Compound  Space group  Functional  Remark  Result
ZrCoGa  P-62m  r2SCAN  -  4d-projected electron count per Zr site in the occupied bands 3.1; occupied Zr 4d band center relative to the Fermi level -2.23 eV; 3d-projected electron count per Co site in the occupied bands 7.9; occupied Co 3d band center relative to the Fermi level -1.87 eV; 4s-projected electron count per Ga site in the occupied bands 1.1; occupied Ga 4s band center relative to the Fermi level -6.85 eV
ZnAl  Cm, monoclinic  r2SCAN  -  shear modulus 31.6 GPa; modulus of elasticity in tension 84.7 GPa; negative ratio of transverse to axial strain 0.34; mass density 5.02 g/cc; bulk modulus of elasticity 89.0 GPa; universal anisotropy index (5G_V/GR + KV/KR − 6) 1.2
BaAgPuO₅  C2/c, monoclinic  r2SCAN  -  cell volume per atom 17.6 Å³/atom
Mg₁₆WAl₁₂  R3m, rhombohedral  r2SCAN  -  NN Al–Al separation 2.59 Å; minimum Mg–W interatomic distance 2.75 Å; minimum Mg–Al interatomic distance 2.86 Å; NN Mg–Mg separation 2.95 Å
ThBiSb  P4/nmm  r²SCAN+rVV10  -  occupied Bi 6p band center relative to the Fermi level -2.80 eV; 5s-projected electron count per Sb site in the occupied bands 1.5; occupied Sb 5s band center relative to the Fermi level -8.78 eV; 5p-projected electron count per Sb site in the occupied bands 3.6; occupied Sb 5p band center relative to the Fermi level -1.98 eV
Ca₆As₂PBr₃  C2/m, monoclinic  HSE06  -  calculated smallest direct gap 2.39 eV; calculated E_gap with SO coupling 2.12 eV
Sc₃ZrAl₂  P4/mmm, tetragonal  r2SCAN  -  minimum Sc–Al interatomic distance 2.94 Å; minimum Sc–Zr interatomic distance 3.17 Å
LaYbSe₃  Cmcm, orthorhombic  r²SCAN+rVV10  -  interband contribution to ε2 at 3 eV 2.1; interband contribution to ε2 at 5 eV 9.5
TiMnSn  P6₃/mmc, hexagonal  r2SCAN  -  interband contribution to ε2 at 3 eV 12; interband contribution to ε2 at 5 eV 8.1
ZnSiF₆·6H₂O  R-3, rhombohedral  r²SCAN+rVV10  -  electron eff. mass (ab plane) 0.54 m_e; electron effective mass along c 0.53 m_e
BaIr2  P6/mmm  r2SCAN  -  NN Ir–Ir separation 2.44 Å; minimum Ba–Ir interatomic distance 3.50 Å
Zr₅S₂  C2/c, monoclinic  r2SCAN  -  lightness (L*) 80; CIE a* 0.00; CIELAB yellow-blue coordinate b* 2; C* value in CIELAB color space 2
Sr₂ZnTe₂F₂  P-4m2, tetragonal  r2SCAN  -  conduction-band density-of-states effective mass 0.29 m_e; effective DOS Nc (T = 300 K) 3.9e+18 cm^-3; splitting between the lowest and second-lowest conduction bands 0.39 eV; effective mass of holes 0.87 m_e; DOS effective mass m*_DOS (holes) 11 m_e; effective density of states for holes at room temperature 8.6e+20 cm^-3
ZrAuGe  Pnma, orthorhombic  r2SCAN  -  4d-projected electron count per Zr site in the occupied bands 3.2; occupied Zr 4d band center relative to the Fermi level -2.41 eV; 5d-projected electron count per Au site in the occupied bands 9.5; occupied Au 5d band center relative to the Fermi level -5.83 eV; 4s-projected electron count per Ge site in the occupied bands 1.4; occupied Ge 4s band center relative to the Fermi level -9.73 eV
TiP₂  P4/nmm, tetragonal  r2SCAN  -  interband contribution to ε2 at 0.5 eV 26; interband contribution to ε2 at 0.75 eV 21; interband contribution to ε2 at 1 eV 18; interband contribution to ε2 at 1.25 eV 20; interband contribution to ε2 at 1.5 eV 27; interband contribution to ε2 at 2 eV 27
CaMgSi  P2₁/m, monoclinic  r2SCAN  -  dE_g/dP -24.1 meV/GPa; calculated volume deformation potential of the band gap aV 1.28 eV; calculated direct band gap deformation potential ∂Eg,dir/∂ln V 1.28 eV; bulk modulus of elasticity 53.1 GPa
Sr₃Au₂Ga₃  Cmcm, orthorhombic  r2SCAN  -  N_4d(EF) of Sr in states/(eV·Sr atom) 0.55; N_5d(EF) of Au in states/(eV·Au atom) 0.11; N_4s(EF) of Ga in states/(eV·Ga atom) 0.029; N_4p(EF) of Ga in states/(eV·Ga atom) 1.13
Cs₂PdPt₂S₄  Fmmm, orthorhombic  HSE06  -  calculated smallest direct gap 2.00 eV; calculated E_gap with SO coupling 1.94 eV; calculated min. direct gap (incl. SOC) 1.94 eV
CePmCl₅  P2₁/m, monoclinic  HSE06  4f levels left out  calculated smallest direct gap 1.50 eV
YMg₃Pt₁₂  P4/mmm, tetragonal  r2SCAN  -  interband contribution to ε2 at 3 eV 13; interband contribution to ε2 at 5 eV 6.3
IrGe2  Cmce  r2SCAN  -  abs. cross section per particle volume (small sphere in water, 400–700 nm) 14 μm²/μm³; abs. cross section per particle volume (small sphere in water, 700–1350 nm) 6.1 μm²/μm³
AgGa3Al  Pmma  r2SCAN  -  main component Vzz of the EFG tensor at Ag 6.15 ×10²¹ V/m²; ηQ(Ag) 0.31; main component Vzz of the EFG tensor at Al 1.84 ×10²¹ V/m²; ηQ(Al) 0.43; Al quadrupolar coupling magnitude 6.54 MHz; position of the highest-frequency peak in the aluminum NQR spectrum 1.90 MHz
Ta₆NiRh₅  Immm, orthorhombic  r2SCAN  -  real part of the dielectric function at 633 nm 1.9; imaginary part of the dielectric function at 633 nm 27
HfZrFe2  Fm-3m  r2SCAN  -  interband contribution to ε2 at 0.5 eV 33; interband contribution to ε2 at 0.75 eV 39; interband contribution to ε2 at 1 eV 39; interband contribution to ε2 at 1.25 eV 33; interband contribution to ε2 at 1.5 eV 27; interband contribution to ε2 at 2 eV 22